Computed values

According to SOGGA, the intermetallic Ba$_3$Pt$_7$Ga$_2$(100) surface (space group C2/m, monoclinic) (9.2 Å film) has a density of states within about 0.2 eV of the Fermi level of 0.474 states/eV per atom.
At the AM05 level, the intermetallic TiPd$_3$Zn$_2$(101) surface (space group P4/mmm, tetragonal) (11.0 Å film) (remark: doubtful: it includes the strain energy of another functional's geometry) shows a surface energy of 2.08 J/m2.
According to MS0, Sb-site Cd (site 4 of 6) in BiInSb$_6$Te$_{12}$ (space group P1, triclinic) (1 in 12) (remark: doubtful: it includes the strain energy of another functional's geometry) has a substitution energy of -0.06 eV.
According to DD-r2SCANH, Mg2TiSiN4 (space group Pmn21) has a calculated widest gap near the Fermi level of 4.626 eV and a calculated gap between filled and empty levels of 4.626 eV.
According to r²SCAN, neutral interstitial H in Ba$_6$S$_5$Te (space group C2/m, monoclinic) (36-atom cell, from the pure elements) has a defect formation energy of 1.63 eV.
At the PBEsol level, intermetallic Ca$_2$Mg$_4$Zn (space group R$\bar{3}$m, rhombohedral) shows an energy of formation of -0.06 eV/atom.
According to r²SCAN, the (001) surface of NbIr (space group P21/m) (19.5 Å film) has a work function of 3.99 eV.
At the r2SCAN+D4 level, ordered Mg$_{0.2}$Hg$_{0.4}$Zn$_{0.4}$Se (space group I$\bar{4}$m2, tetragonal) shows a calculated band gap of 0.89 eV.